Calculations on a (110)-oriented surface of CoRuMnV (F-43m) (8.2 Å thick layer) with TM (remark: doubtful) yield a calculated band gap Eg of 0.00 eV.
Calculations on MgSc5CuNi5 (Cm) with HSE06 yield a calculated band gap Eg of 0.00 eV.
Calculations on HgCd2S3 (Imm2) with HSE12 yield a calculated band gap Eg of 1.84 eV.
With HSE12, we obtain for Ir3Y2LaMg3 (Amm2) a calculated band gap Eg of 0.00 eV.
With PBEsol, we obtain for a (11-20)-oriented surface of NiAs-type TiSe (6.7 Å thick layer) a calculated band gap Eg of 0.00 eV.
With HSE06, we obtain for a (0001)-oriented surface of Cu2NiMg4 (R-3m) (14.0 Å thick layer) a calculated band gap Eg of 0.00 eV.
Calculations on a (100)-oriented surface of K2HOBr (P2_1/m) (19.0 Å thick layer) with LDA yield a calculated band gap Eg of 3.22 eV.
Calculations on TiCuAl (P-6m2) with HSE06 yield a calculated band gap Eg of 0.00 eV.